First-principles data

| Formula | Space group | System | Method | Remark | Result |
|---|---|---|---|---|---|
| α-cristobalite SiO2(101) with 4.9 single silanols per nm² | - | C atom (in C12H29HfN3; bonded to H, N and C) of the adsorbed product of the step O-Hf(NEt2)3* + H → O-Hf(NEt2)2(NEtCHMe)* + H2 (earlier: Hf(NEt2)4 binds at O-H and loses NEt2 as HNEt2), coverage 0.61 per nm² | HSE06 ΔSCF on r2SCAN+rVV10 geometries | its lab check passed, but had no case like this; the product may have lower forms; about the mean of a spin-split line | C 1s binding energy (referenced to the vacuum level of the adsorbate-free surface, calibrated to one measured line) 289.95 eV |
| InGaZnO₄ in a low-density amorphous state at 4.75 g/cm³ | - | O atom (bonded to 2 Ga and 1 Zn; 2.71 Å from the defect) at an O vacancy holding one H (charge -1; as H on metal; the missing O was bonded to 1 In, 1 Ga and 1 Zn; nearest metals Zn at 1.6 Å, Ga at 2.0 Å, In at 2.5 Å, Ga at 3.2 Å and Zn at 3.7 Å) | r²SCAN | such values missed their lab check; a learned potential made the glass; metals trap two of the electrons, and in HSE06 such forms are almost never as stable as charge +1 | ¹⁷O QCC (C_Q) 5.57 MHz; η (EFG) 0.63 |
| Al7 Ga1 N8 | Cm | Ti-for-Al substitution (Ti_Al), an ordered alloy, on the 4b site with 4 N neighbours at a mean 1.89 Å | r2SCAN with HSE06 band edges | this method missed its lab check | upper limit of the stable charge-state range 1 e; lower limit of the stable charge states -1 e |
| 1,3-cyclohexadiene on the Mo(321) surface | - | chd: 1,3-cyclohexadiene | detailed balance with unit sticking on RPBE//rev-vdW-DF2 | the same calculation in rev-vdW-DF2 missed its lab check on binding energies | log10 of the desorption rate constant in s⁻¹ at 200 °C -0.1; log10 of the desorption rate constant in s⁻¹ at 300 °C 2.9; log10 of the desorption rate constant in s⁻¹ at 400 °C 5.1 |
| clean Ru(0001) | - | (cyclopentadienyl)tris(dimethylamido)hafnium adsorbed on a full inhibitor layer of thiophene (bound by thiophene → C4H4S*; 2.5 per nm²), 1.57 nm² cell | transition-state theory on r2SCAN+rVV10 | not checked against measurements; with estimated vibrations | activation energy for molecular desorption from the Arrhenius equation at 250 °C 0.89 eV; log10 of the pre-exponential factor for molecular desorption in s⁻¹ at 250 °C 19.1; log10 of the molecular desorption rate constant in s⁻¹ at 150 °C 8.5; log10 of the molecular desorption rate constant in s⁻¹ at 250 °C 10.6; log10 of the molecular desorption rate constant in s⁻¹ at 350 °C 11.9 |
| gaseous AlCl3(PH3) | - | name: trichloro(phosphine)aluminium | PBE0-D3(BJ)//ωB97X-D3(BJ) | not checked against measurements | vertical ionization potential 10.52 eV; adiabatic electron affinity 0.84 eV; first VDE of the corresponding monoanion 2.13 eV |
| amorphous In-Ga-Zn-O (In:Ga:Zn = 3:2:1) | - | In atom (bonded to 6 O; 3.70 Å from the defect) at an O vacancy (charge +2; the missing O was bonded to 2 In and 1 Ga; nearest metals In at 2.0 Å, In at 2.4 Å, Ga at 2.6 Å, Ga at 3.0 Å and Ga at 3.4 Å) | r²SCAN | not checked against measurements; a learned potential made the glass; without the cell's charged background, about 0.2 eV higher per unit of positive charge; with the core hole its sign may differ | initial-state contribution to the In 1s binding energy shift from the average over In atoms in the defect-free film -0.10 eV; defect-induced initial-state shift in the In 1s binding energy of the same atom 0.09 eV |
| a-HfO₂ with a surface OH coverage of 6.7 per nm² | - | reaction [C4H10N]* + HfCp(NMe2)3 → NMe2* + [C4H10N]Hf(C5H5)(NMe2)2 (HfCp(NMe2)3 = (cyclopentadienyl)tris(dimethylamido)hafnium) at a full inhibitor layer of butylamine (bound by BuNH2 + OH* → C4H10N* + H2O; 4.2 per nm²), less one molecule per cell,, 1.19 nm² cell, gas at 10 Pa | transition-state theory on r2SCAN+rVV10 | not checked against measurements; from a constrained structure, not a true saddle; in the adsorbed product the ligand only bridges to the surface; one patch of a glass that a learned potential made; the constraint may raise the top; with estimated vibrations | common logarithm of the rate coefficient for the reverse process (per second) at 250 °C 9.1 |
| gas-phase dissociative ionization e⁻ + GeMe3(SiCl3) → GeMe2(SiCl3)⁺ + CH3 + 2 e⁻ | - | - | ωB97M-V//ωB97X-D3(BJ) | not checked against measurements | thermochemical reaction threshold ΔE(0 K) 10.17 eV |
| TS1 structure for attack of NH₃ on Ga(OH)₂(H₂O)-NHGa(OH)₂(H₂O) (a molecular model of GaN) leading to Ga–N cleavage in water | - | 3 further explicit waters, etchant at 1 mol/L, a path on which the metal first binds the new group; at this point: Ga-N forms | ωB97M-V/SMD//B3LYP-D4 | - | WBI(Ga–N_leaving) 0.51; partial charge on the central Ga from IAO population analysis 1.32 e; IAO charge q(N) of the leaving atom -0.95 e; Wiberg bond index of the forming Ga–N bond 0.10 |
| Si nitride Si-N bond cleavage by HF₂⁻ (Si(NH₂)F₂-NH₂ cluster, aqueous phase) | - | 3 further explicit waters, etchant at 1 mol/L, associative path | DLPNO-CCSD(T)/CBS//B3LYP-D4 plus ωB97M-V/SMD solvation | this method missed its lab check | Gibbs free energy change for forming the third intermediate (adduct) from the isolated reactants at 25 °C -54.2 kJ/mol; fourth transition-state free energy with respect to infinitely separated reactants (silicon–nitrogen bond cleavage, 25 °C) -30.9 kJ/mol; relative free energy of the product complex (PC) at 25 °C, with the sum of the isolated reactants set to zero -105.6 kJ/mol |
| O vacancy with 2 added H atoms near the amorphous HfO₂/amorphous InGa₃Zn₂O₈ interface | - | 1.4 Å into the amorphous InGa3Zn2O8 from interface 1 | HISS | one site in one model; includes a wider rearrangement of the stack; a lower structure may be missing; the passivant doesn't stay bonded at the defect; not checked against measurements | energy required to remove 2 H as free atoms, with the charge staying at +2 6.13 eV; total binding energy with respect to 2 isolated H atoms (positive = stable), Fermi level at the a-InGa₃Zn₂O₈ valence band edge 13.42 eV; total binding energy with respect to 2 isolated H atoms (positive = stable), Fermi level at the middle of the a-InGa₃Zn₂O₈ band gap 9.60 eV |
| reaction Pt(MeCp)(CH3)3* → Pt(cyclo[C(CH2)CHCHCHCH])(CH3)3* + H* on Si-terminated PtSi(011) (axes b < a < c) | - | - | harmonic transition-state theory on rev-vdW-DF2 | this method missed its lab check on barriers | log10 of the rate constant of the forward reaction in s⁻¹ at 200 °C 5.3; log10 of the rate constant of the forward reaction in s⁻¹ at 300 °C 6.6; log10 of the rate constant of the forward reaction in s⁻¹ at 400 °C 7.5; log₁₀ of the surface reaction probability per collision from the gas phase at 300 °C -3.2 |
| solid Cu(C7H10)(C5F7O2) (C7H10 has SMILES C=C(C)C#CCC, C5F7O2 has SMILES O=C(C(F)=C([O-])C(F)(F)F)C(F)(F)F) | - | molecular crystal, space group P21/c, 4 formula units per primitive cell | r2SCAN-D4//rev-vdW-DF2 | the same calculation in rev-vdW-DF2 missed its lab check on differences between like compounds; melting and decomposition are ignored; this method overstates metal-organics' vapor pressures, on average over tenfold | log10 of the 25 °C saturation vapor pressure in Pa -0.4; log10 of the 75 °C saturation vapor pressure in Pa 2.2; log10 of the 125 °C saturation vapor pressure in Pa 4.2; subl. temp. (VP = 1 mmHg) 346 K |
| cubic Y2O3 | Ia-3 | Al on Y's site next to a vacancy of Y, in the lowest form on its migration path | GGA-PBEsol | a rival form or path lies close; not checked against measurements | relaxation volume for q = -3, EF at the VBM 4.4 Å³; relaxation volume in charge state -3 with the Fermi level at the conduction band minimum -7.9 Å³ |
| polar orthorhombic HfO₂ (space group 29) with cation-site In at 6.25% and compensating O vacancies on 1.56% of the O sublattice | - | (001) film at 0% biaxial strain, one quasi-random Hf30In2O63 cell | r2SCAN+rVV10 | - | Q_Bader(In), mean 2.01 e; Q_Bader(Hf), mean 2.73 e; Q_Bader(O), mean -1.36 e |
| SiHI* → SiI* + H* on the Si-terminated (10-11) surface of hexagonal MoSi₂ | - | - | rev-vdW-DF2 | not checked against measurements; the surface itself rearranges | ΔE_rxn (species adsorbed separately) -0.44 eV |
| the gas-phase reaction AsMe2(OiPr) → AsMe2 + OiPr | - | - | CCSD(T)//PBE0-D3(BJ) | not checked against measurements | bond dissociation energy at 298 K (as an enthalpy) 311.6 kJ/mol |
| gaseous AlH2(nBu) | - | name: butyldihydridoaluminium | r2SCAN-D4//ωB97X-D3(BJ) | - | first adiabatic ionization energy 8.32 eV |
| B2 Ir6 Sn5 | P-62m | r2SCAN structure | r2SCAN + spin-orbit coupling + Boltzmann transport with a constant mean free path | the same calculation in r2SCAN missed its lab check | low-field ordinary Hall constant at 295 K for a field applied along the a direction (positive if hole-like) 3.15 ×10⁻¹⁰ m³/C; RH (ordinary, B → 0, B ∥ c, T = 295 K, negative if electron-like) -0.120 ×10⁻¹⁰ m³/C; ordinary Hall coefficient R0 in the weak-field limit at 295 K, averaged over directions (negative for electron-like carriers) 2.06 ×10⁻¹⁰ m³/C |
| bare Mo(110) versus amorphous Ta2O5 with 4.7 OH per nm² | - | initial uptake of MoCl5 after the inhibitor aniline (100 Pa; a layer with a one-molecule gap in each cell wherever it stays), precursor at 10 Pa | transition-state theory on optB88-vdW//r2SCAN+rVV10 (no better than guessing on published processes) | r2SCAN+rVV10 missed its lab check on sticking probabilities; first steps on ideal surfaces, not a film's selectivity; one patch of a glass that a learned potential made; the slab has a lower form; this approach missed its lab check on selectivity; uptake on Mo(110) may be too high; uptake on Ta2O5 may be too low | base-10 logarithm of the uptake rate on Mo(110) relative to Ta₂O₅ at 400 °C 2.7; base-10 logarithm of the uptake rate on Mo(110) relative to Ta₂O₅ at 550 °C 2.9 |
| CH₃CCH₃(ads) → CH₃CCH₂(ads) + H(ads) on TiN(100) with mixed N/Ti termination | - | - | optB88-vdW//rev-vdW-DF2 | the same calculation in rev-vdW-DF2 missed its lab check | intrinsic activation energy of the surface step, from the adsorbed reactant 0.99 eV |
| the gas-phase dissociative electron attachment e⁻ + InMe2(hfac) → InMe(hfac) + CH3⁻ | - | hfac: hexafluoroacetylacetonato | ωB97M-V//ωB97X-D3(BJ) | not checked against measurements | thermochemical reaction threshold ΔE(0 K) 2.80 eV |
| gaseous AlCl2(NiPr2) | - | name: dichloro(diisopropylamido)aluminium | r2SCAN-D4//ωB97X-D3(BJ) | this method's mean absolute error is over its lab check's limit | vertical ionization potential 8.18 eV |